First-principles data

Calculations on a substitutional nitrogen impurity at the carbon site (NC) (next to 3 Nb and 1 Si) in C2 Nb1 Si1 [R3m, rhombohedral] (1 out of 14) with optB88-vdW yield a N(E) within ~0.4 eV of E_F of 0.424 states/eV per atom.
With PBE+D3(BJ), we obtain for a substitutional antimony impurity at the sulfur site (SbS) (site 3 of 4) in Nb1 S8 W3 [P-6m2, hexagonal] (1 out of 24) (remark: doubtful) a N(E) within ~0.4 eV of E_F of 0.306 states/eV per atom.
With PBEsol, we obtain for the neutral rhodium vacancy (VRh) (next to 10 Pt and 2 Rh) in Pt5 Rh3 [I4/mmm, tetragonal] (simulation box of 32 atoms) a N(E) within ~0.4 eV of E_F of 1.553 states/eV per atom.
With rev-vdW-DF2, we obtain for Al1 Cu1 Ni1 [P3m1, trigonal] a N(E) within ~0.4 eV of E_F of 0.571 states/eV per atom.
With r2SCAN, we obtain for Ni4GeSi3 [R3] a N(E) within ~0.4 eV of E_F of 0.349 states/eV per atom.
Calculations on a substitutional gallium impurity at the silicon site (GaSi) (next to 3 Co, 1 Ni and 6 Si) in Co1 Ni1 Si6 Ti1 [P3m1, trigonal] (dopant: Ga, 4.17%) with PBE yield a N(E) within ~0.4 eV of E_F of 0.317 states/eV per atom.
With LAK, we obtain for a substitutional gold impurity at the copper site (AuCu) (site 2 of 4) in Cu3 Pd2 [P4/mmm, tetragonal] (dopant: Au, 16.7%) (remark: doubtful) a N(E) within ~0.4 eV of E_F of 0.389 states/eV per atom.
Calculations on a neutral gallium-on-lutetium antisite (GaLu) in Ga3 Lu1 [Pm-3m, cubic] (simulation box of 32 atoms) with PBE yield a N(E) within ~0.4 eV of E_F of 0.350 states/eV per atom.
Calculations on Pb substituting for Ca in Ca2NiH4 [Cmmm] (1 in 8) with PBE yield a N(E) within ~0.4 eV of E_F of 0.286 states/eV per atom.
With r2SCAN, we obtain for Ag6 Sc1 Zr1 [P-6m2, hexagonal] a N(E) within ~0.4 eV of E_F of 0.706 states/eV per atom.
Calculations on Au substituting for Zn (12-fold site) in SrZn13 [Fm-3c] (1 in 26) with PBE+D3(BJ) yield a N(E) within ~0.4 eV of E_F of 0.156 states/eV per atom.
With LDA, we obtain for Hf substituting for Zr in ZrV2 [I41/amd] (under -1.2% of biaxial strain in the (001) plane, 1 in 8) a N(E) within ~0.4 eV of E_F of 1.737 states/eV per atom.
Calculations on Al with PBE+D3 yield a N(E) within ~0.4 eV of E_F of 0.406 states/eV per atom.
Calculations on a substitutional oxygen impurity at the nitrogen site (ON) (site 1 of 2) in N3 Ti1 Zr2 [Immm, orthorhombic] (dopant: O, 16.7%) with RPBE yield a N(E) within ~0.4 eV of E_F of 0.396 states/eV per atom.
With PBEsol, we obtain for Cu substituting for Au in CoAuSi2 [Pmn21] (12.5% Cu) a N(E) within ~0.4 eV of E_F of 0.364 states/eV per atom.
With revPBE, we obtain for a substitutional copper impurity at the nickel site (CuNi) in Co2 Ni1 S4 [I4_1/amd, tetragonal] (1 out of 4) a N(E) within ~0.4 eV of E_F of 0.517 states/eV per atom.